Simulation summary

DFT-r2SCAN gives the complex formed by H at an interstitial site and C incorporated on the O sublattice in bixbyite In2O3 (lowest formation energy configuration for each q) (remark: not checked against measurements) a relaxation volume (charge +1, Fermi level at the valence band top) of 9.0 Å³, a relaxation volume (charge +1, Fermi level at the conduction band bottom) of 14.5 Å³, a slope of the formation energy with tensile biaxial strain in the (001) plane (charge +1, Fermi level at the valence band top, minimum over orientations) of -191 meV/%, a slope of the formation energy with tensile biaxial strain in the (001) plane (charge +1, Fermi level at the valence band top, maximum over orientations) of 84 meV/%, a slope of the formation energy with tensile strain under uniaxial stress along [110] (charge +1, Fermi level at the valence band top, minimum over orientations) of -120 meV/% and a slope of the formation energy with tensile strain under uniaxial stress along [110] (charge +1, Fermi level at the valence band top, maximum over orientations) of 42 meV/%.
DD-r2SCAN gives Ir on Hf's site in monoclinic HfO2 (space group P21/c) (in its lowest form at each charge) (remark: not checked against measurements) a relaxation volume (charge -1, Fermi level at the valence band top) of 2.3 Å³, a relaxation volume (charge -1, Fermi level at the conduction band bottom) of 1.0 Å³, a slope of the formation energy with tensile biaxial strain in the (001) plane (charge -1, Fermi level at the valence band top) of 27 meV/% and a slope of the formation energy with tensile strain under uniaxial stress along [100] (charge -1, Fermi level at the valence band top) of -64 meV/%.
DD-r2SCAN gives O on As's site next to interstitial H in zinc-blende AlAs (space group F-43m) (in its lowest form at each charge) (remark: not checked against measurements) a relaxation volume (charge 0) of -21.5 Å³, a slope of the formation energy with tensile biaxial strain in the (001) plane (charge 0, minimum over orientations) of 68 meV/%, a slope of the formation energy with tensile biaxial strain in the (001) plane (charge 0, maximum over orientations) of 193 meV/%, a slope of the formation energy with tensile strain under uniaxial stress along [110] (charge 0, minimum over orientations) of -27 meV/% and a slope of the formation energy with tensile strain under uniaxial stress along [110] (charge 0, maximum over orientations) of 111 meV/%.
DFT-r2SCAN predicts that interstitial P in zinc-blende GaP (space group F-43m) (in its lowest form at each charge) (remark: not checked against measurements) has a relaxation volume (charge 0) of 22.3 Å³, a slope of the formation energy with tensile biaxial strain in the (001) plane (charge 0, minimum over orientations) of -151 meV/%, a slope of the formation energy with tensile biaxial strain in the (001) plane (charge 0, maximum over orientations) of -120 meV/%, a slope of the formation energy with tensile strain under uniaxial stress along [110] (charge 0, minimum over orientations) of -123 meV/% and a slope of the formation energy with tensile strain under uniaxial stress along [110] (charge 0, maximum over orientations) of 5 meV/%.
DFT-r2SCAN predicts that a substitutional Cr atom in fcc Cu (remark: the same calculation in PBEsol missed its lab check) has a relaxation volume of 4.0 Å³, a slope of the formation energy with tensile biaxial strain in the (111) plane of -52 meV/% and a slope of the formation energy with tensile strain under uniaxial stress along [100] of -7 meV/%.
DFT-r2SCAN gives H bound to the Al vacancy in AlTi2C (space group P6_3/mmc) (hydrogen with 3 Ti in its first coordination shell) (remark: rough, from a coarse k-mesh) a relaxation volume of -1.4 Å³.
DFT-r2SCAN gives Si on the Ca site in CaSi (space group Cmcm) a relaxation volume (96-site supercell) of -1.8 Å³ and a Bader charge of the antisite Si atom of -0.47 e.
DD-r2SCAN gives Sc on Si's site in α-quartz SiO2 (space group P3221) (in its lowest form at each charge) (remark: not checked against measurements) a relaxation volume (charge 0) of 22.0 Å³.
RPBE gives Nb incorporated on the Sc sublattice in L12 ScAl3 (remark: not checked against measurements) a relaxation volume of -7.2 Å³, a slope of the formation energy with tensile biaxial strain in the (001) plane of 58 meV/% and a slope of the formation energy with tensile strain under uniaxial stress along [100] of 24 meV/%.
DFT-PBEsol gives a substitutional Ge atom in hexagonal close-packed Ru (remark: this method missed its lab check) a relaxation volume of 0.9 Å³, a slope of the formation energy with tensile biaxial strain in the (001) plane of -1 meV/% and a slope of the formation energy with tensile strain under uniaxial stress along [100] of 0 meV/%.
DFT-HSE06 predicts that the complex formed by C at an interstitial site and a substitutional Al atom in diamond cubic Si (space group Fd-3m) (lowest formation energy configuration for each q) has a relaxation volume (charge 0) of 11.4 Å³, a slope of the formation energy with tensile biaxial strain in the (001) plane (charge 0, minimum over orientations) of -161 meV/%, a slope of the formation energy with tensile biaxial strain in the (001) plane (charge 0, maximum over orientations) of 59 meV/%, a slope of the formation energy with tensile strain under uniaxial stress along [110] (charge 0, minimum over orientations) of -75 meV/% and a slope of the formation energy with tensile strain under uniaxial stress along [110] (charge 0, maximum over orientations) of 102 meV/%.
DFT-HSE06 gives Cr incorporated on the Mg sublattice in MgO (space group Fm-3m) (lowest formation energy configuration for each q) (remark: not checked against measurements) a relaxation volume (charge +1, Fermi level at the valence band top) of -1.0 Å³ and a relaxation volume (charge +1, Fermi level at the conduction band bottom) of 9.3 Å³.
DFT-r2SCAN gives the complex formed by O incorporated on the N sublattice and O incorporated on the N sublattice in BN (space group F-43m) (lowest formation energy configuration for each q) (remark: not checked against measurements) a relaxation volume (charge 0) of 4.2 Å³, a slope of the formation energy with tensile biaxial strain in the (001) plane (charge 0, minimum over orientations) of -250 meV/%, a slope of the formation energy with tensile biaxial strain in the (001) plane (charge 0, maximum over orientations) of 19 meV/%, a slope of the formation energy with tensile strain under uniaxial stress along [110] (charge 0, minimum over orientations) of -299 meV/% and a slope of the formation energy with tensile strain under uniaxial stress along [110] (charge 0, maximum over orientations) of 48 meV/%.
DFT-r2SCAN predicts that O trapped at a vacancy in Au (space group Fm-3m) (O next to 3 Au) (remark: rough, from a coarse k-mesh) has a relaxation volume of -1.3 Å³.
DFT-r2SCAN predicts that Cr incorporated on the Cu sublattice in Al2Cu (space group I4/mcm) (remark: it's magnetic in only some functionals) has a relaxation volume (192-site supercell) of 5.2 Å³, a distance from the defect atom to the nearest Cu atom of 2.43 Å, a Bader charge of the Cr defect atom of -1.13 e and a local magnetic moment of the Cr defect atom along the cell's of 2.62 μB.
DFT-HSE06 gives Si incorporated on the Y sublattice in cubic Y2O3 (space group Ia-3) (lowest formation energy configuration for each q) (remark: not checked against measurements) a relaxation volume (charge +1, Fermi level at the valence band top) of -11.9 Å³, a relaxation volume (charge +1, Fermi level at the conduction band bottom) of -7.3 Å³, a slope of the formation energy with tensile biaxial strain in the (001) plane (charge +1, Fermi level at the valence band top, minimum over orientations) of 72 meV/%, a slope of the formation energy with tensile biaxial strain in the (001) plane (charge +1, Fermi level at the valence band top, maximum over orientations) of 135 meV/%, a slope of the formation energy with tensile strain under uniaxial stress along [110] (charge +1, Fermi level at the valence band top, minimum over orientations) of 3 meV/% and a slope of the formation energy with tensile strain under uniaxial stress along [110] (charge +1, Fermi level at the valence band top, maximum over orientations) of 54 meV/%.
DFT-r2SCAN gives the complex formed by a vacant N site and C incorporated on the N sublattice in wurtzite AlN (lowest formation energy configuration for each q) (remark: not checked against measurements) a relaxation volume (charge +2, Fermi level at the valence band top) of 11.8 Å³, a relaxation volume (charge +2, Fermi level at the conduction band bottom) of 25.3 Å³, a slope of the formation energy with tensile biaxial strain in the (001) plane (charge +2, Fermi level at the valence band top) of -109 meV/%, a slope of the formation energy with tensile strain under uniaxial stress along [100] (charge +2, Fermi level at the valence band top, minimum over orientations) of -43 meV/% and a slope of the formation energy with tensile strain under uniaxial stress along [100] (charge +2, Fermi level at the valence band top, maximum over orientations) of -31 meV/%.
DFT-HSE06 gives the complex formed by a vacant Ga site and Sn incorporated on the In sublattice in ZnGaInO4 (space group P2/m) (ordered cations, ground-state configuration in each charge state) (remark: not checked against measurements) a relaxation volume (charge -2, Fermi level at the valence band top) of 3.1 Å³, a relaxation volume (charge -2, Fermi level at the conduction band bottom) of -4.3 Å³, a slope of the formation energy with tensile biaxial strain in the (001) plane (charge -2, Fermi level at the valence band top) of -154 meV/% and a slope of the formation energy with tensile strain under uniaxial stress along [100] (charge -2, Fermi level at the valence band top) of -16 meV/%.
DD-r2SCAN gives Zr incorporated on the Ga sublattice in wurtzite GaN (space group P6_3mc) (lowest formation energy configuration for each q) (remark: not checked against measurements) a relaxation volume (charge +1, Fermi level at the valence band top) of 7.9 Å³, a relaxation volume (charge +1, Fermi level at the conduction band bottom) of 13.9 Å³, a slope of the formation energy with tensile biaxial strain in the (001) plane (charge +1, Fermi level at the valence band top) of -224 meV/% and a slope of the formation energy with tensile strain under uniaxial stress along [100] (charge +1, Fermi level at the valence band top) of -75 meV/%.
DFT-PBEsol predicts that a substitutional Y atom in Al (space group Fm-3m) (remark: this method missed its lab check) has a relaxation volume of 16.2 Å³, a slope of the formation energy with tensile biaxial strain in the (111) plane of -92 meV/% and a slope of the formation energy with tensile strain under uniaxial stress along [100] of -25 meV/%.
DFT-PBEsol predicts that Ir incorporated on the Zr sublattice in cubic ZrN (remark: not checked against measurements) has a relaxation volume of -3.0 Å³, a slope of the formation energy with tensile biaxial strain in the (001) plane of 82 meV/% and a slope of the formation energy with tensile strain under uniaxial stress along [100] of 34 meV/%.
DFT-PBEsol predicts that the complex formed by a vacant Zn site and Mg incorporated on the Zn sublattice in wurtzite ZnO (space group P6_3mc) (in the lowest-energy configuration along its migration path) (remark: a rival form or path lies close; not checked against measurements) has a relaxation volume (charge -2, Fermi level at the valence band top) of 0.3 Å³ and a relaxation volume (charge -2, Fermi level at the conduction band bottom) of -2.9 Å³.
DFT-PBEsol gives a substitutional Ga atom in hcp Co (space group P6_3/mmc) (remark: the same calculation in RPBE missed its lab check) a relaxation volume of 2.1 Å³, a slope of the formation energy with tensile biaxial strain in the (001) plane of -42 meV/% and a slope of the formation energy with tensile strain under uniaxial stress along [100] of -12 meV/%.
DFT-HSE06 predicts that a vacancy of Zr next to interstitial H in ZrSiO4 (space group I41/amd) (in its lowest form at each charge) (remark: not checked against measurements) has a relaxation volume (charge -3, Fermi level at the valence band top) of 9.9 Å³, a relaxation volume (charge -3, Fermi level at the conduction band bottom) of -3.3 Å³, a slope of the formation energy with tensile biaxial strain in the (001) plane (charge -3, Fermi level at the valence band top) of -104 meV/%, a slope of the formation energy with tensile strain under uniaxial stress along [100] (charge -3, Fermi level at the valence band top, minimum over orientations) of -58 meV/% and a slope of the formation energy with tensile strain under uniaxial stress along [100] (charge -3, Fermi level at the valence band top, maximum over orientations) of -42 meV/%.
DD-r2SCAN predicts that the complex formed by a vacant As site and Cu incorporated on the Ga sublattice in zincblende GaAs (lowest formation energy configuration for each q) has a relaxation volume (charge +1, Fermi level at the valence band top) of 13.1 Å³, a relaxation volume (charge +1, Fermi level at the conduction band bottom) of 31.3 Å³, a slope of the formation energy with tensile biaxial strain in the (001) plane (charge +1, Fermi level at the valence band top) of -70 meV/%, a slope of the formation energy with tensile strain under uniaxial stress along [110] (charge +1, Fermi level at the valence band top, minimum over orientations) of -52 meV/% and a slope of the formation energy with tensile strain under uniaxial stress along [110] (charge +1, Fermi level at the valence band top, maximum over orientations) of -16 meV/%.
RPBE predicts that a substitutional Y atom in fcc Ir (remark: the same calculation in PBEsol missed its lab check) has a relaxation volume of 8.5 Å³, a slope of the formation energy with tensile biaxial strain in the (111) plane of -265 meV/% and a slope of the formation energy with tensile strain under uniaxial stress along [100] of -79 meV/%.
DFT-r2SCAN gives In at an interstitial site in diamond-cubic Ge (space group Fd-3m) (in the lowest-energy configuration along its migration path) (remark: a rival form or path lies close; this method missed its lab check) a relaxation volume (charge +1, Fermi level at the valence band top) of 30.8 Å³ and a relaxation volume (charge +1, Fermi level at the conduction band bottom) of 38.3 Å³.
DFT-r2SCAN predicts that Hf on the Al site in HfAl3 (space group I4/mmm) (Wyckoff multiplicity 2, site symmetry 4/mmm, D0_22 structure) has a relaxation volume (108-site supercell) of 7.8 Å³ and a Bader charge of the antisite Hf atom of 0.53 e.
DFT-r2SCAN gives the complex formed by P incorporated on the C sublattice and O incorporated on the C sublattice in 4H-SiC (lowest formation energy configuration for each q) (remark: not checked against measurements) a relaxation volume (charge +1, Fermi level at the valence band top) of 13.4 Å³, a relaxation volume (charge +1, Fermi level at the conduction band bottom) of 13.8 Å³, a slope of the formation energy with tensile biaxial strain in the (001) plane (charge +1, Fermi level at the valence band top) of -341 meV/%, a slope of the formation energy with tensile strain under uniaxial stress along [100] (charge +1, Fermi level at the valence band top, minimum over orientations) of -223 meV/% and a slope of the formation energy with tensile strain under uniaxial stress along [100] (charge +1, Fermi level at the valence band top, maximum over orientations) of 10 meV/%.
DFT-r2SCAN gives Al incorporated on the La sublattice in hexagonal La2O3 (lowest formation energy configuration for each q) (remark: not checked against measurements) a relaxation volume (charge 0) of -4.3 Å³, a slope of the formation energy with tensile biaxial strain in the (001) plane (charge 0) of 227 meV/% and a slope of the formation energy with tensile strain under uniaxial stress along [100] (charge 0) of 43 meV/%.
DFT-HSE06 predicts that Cr incorporated on the Si sublattice in beta-Si3N4 (lowest formation energy configuration for each q) (remark: not checked against measurements) has a relaxation volume (charge -2, Fermi level at the valence band top) of 11.4 Å³ and a relaxation volume (charge -2, Fermi level at the conduction band bottom) of 7.0 Å³.
DFT-r2SCAN predicts that interstitial O in Ta2Si (space group I4/mcm) has a relaxation volume (192-site supercell) of 8.2 Å³, a distance from the defect atom to the nearest Ta atom of 2.00 Å and a Bader charge of the O defect atom of -1.36 e.